Computed values

K2Mg2O3 (P21/c, monoclinic); the Bethe-Salpeter equation (on r²SCAN's bands, from G0W0's gap); calculated E_opt (lowest bright exciton, QP gap from G0W0) 5.17 eV